At the r2SCAN+rVV10 level, Ba5Sb2O2 [P4/mmm] (at 300 K) shows a cubic force at classical thermal amplitudes (% of harmonic) of 19, a % of heat-carrying phonon scattering from 4ph processes of 16 and a percentage of lattice thermal conductivity from wave-like tunnelling of 18.
According to r2SCAN, rhombohedral NaBa₃SbO₆ [R3̄c] (temperature: 300 K) has a cubic force at classical thermal amplitudes (% of harmonic) of 17, a % of heat-carrying phonon scattering from 4ph processes of 6 and a percentage of lattice thermal conductivity from wave-like tunnelling of 7.
According to r2SCAN, LiSrN [P42/mmc] (at 300 K) has a cubic force at classical thermal amplitudes (% of harmonic) of 18, a % of heat-carrying phonon scattering from 4ph processes of 6 and a percentage of lattice thermal conductivity from wave-like tunnelling of 3.
According to r2SCAN+rVV10, V2O5 [C2/m] (at 300 K) has a cubic force at classical thermal amplitudes (% of harmonic) of 15, a % of heat-carrying phonon scattering from 4ph processes of 11 and a percentage of lattice thermal conductivity from wave-like tunnelling of 5.
According to r2SCAN, tetragonal silver indium sulfide (temperature: 300 K) has a cubic force at classical thermal amplitudes (% of harmonic) of 24, a % of heat-carrying phonon scattering from 4ph processes of 39 and a percentage of lattice thermal conductivity from wave-like tunnelling of 11.
At the r2SCAN+U level, monoclinic MnTiO₄ [P2₁/c] (temperature: 300 K) shows a cubic force at classical thermal amplitudes (% of harmonic) of 14, a % of heat-carrying phonon scattering from 4ph processes of 7 and a percentage of lattice thermal conductivity from wave-like tunnelling of 5.
At the r2SCAN+rVV10 level, monoclinic Al₃AsSe₃ [Cm] (temperature: 300 K) shows a cubic force at classical thermal amplitudes (% of harmonic) of 17, a % of heat-carrying phonon scattering from 4ph processes of 13 and a percentage of lattice thermal conductivity from wave-like tunnelling of 0.00.
At the r2SCAN+rVV10 level, BaCa4Te5 [C2/m] (at 600 K) shows a cubic force at classical thermal amplitudes (% of harmonic) of 27, a % of heat-carrying phonon scattering from 4ph processes of 14 and a percentage of lattice thermal conductivity from wave-like tunnelling of 10.
At the r2SCAN level, orthorhombic Zn₂GeAs₄ [Pnma] (temperature: 300 K) shows a cubic force at classical thermal amplitudes (% of harmonic) of 18, a % of heat-carrying phonon scattering from 4ph processes of 7 and a percentage of lattice thermal conductivity from wave-like tunnelling of 4.
At the r2SCAN level, B20 PdAl (temperature: 300 K) shows a cubic force at classical thermal amplitudes (% of harmonic) of 17, a % of heat-carrying phonon scattering from 4ph processes of 4 and a percentage of lattice thermal conductivity from wave-like tunnelling of 1.
According to r2SCAN, FeB [Cmcm] (at 300 K) has a cubic force at classical thermal amplitudes (% of harmonic) of 14, a % of heat-carrying phonon scattering from 4ph processes of 4 and a percentage of lattice thermal conductivity from wave-like tunnelling of 0.00.
At the r2SCAN level, AgGa3As2Se2 [P-4m2] (at 600 K) shows a cubic force at classical thermal amplitudes (% of harmonic) of 26, a % of heat-carrying phonon scattering from 4ph processes of 35 and a percentage of lattice thermal conductivity from wave-like tunnelling of 17.
At the r2SCAN level, monoclinic La₂Te₄O₁₁ [C2/c] (temperature: 300 K) shows a cubic force at classical thermal amplitudes (% of harmonic) of 16, a % of heat-carrying phonon scattering from 4ph processes of 15 and a percentage of lattice thermal conductivity from wave-like tunnelling of 27.
At the r2SCAN level, monoclinic La₂B₈O₁₅ [P2/c] (temperature: 600 K) shows a cubic force at classical thermal amplitudes (% of harmonic) of 15, a % of heat-carrying phonon scattering from 4ph processes of 9 and a percentage of lattice thermal conductivity from wave-like tunnelling of 35.
According to r2SCAN, trigonal Cu₂ScAlO₄ [P3̄m1] (temperature: 600 K) has a cubic force at classical thermal amplitudes (% of harmonic) of 23, a % of heat-carrying phonon scattering from 4ph processes of 19 and a percentage of lattice thermal conductivity from wave-like tunnelling of 6.
At the r2SCAN level, Ba3Ga(BO3)3 [R-3] (at 600 K) shows a cubic force at classical thermal amplitudes (% of harmonic) of 20, a % of heat-carrying phonon scattering from 4ph processes of 9 and a percentage of lattice thermal conductivity from wave-like tunnelling of 26.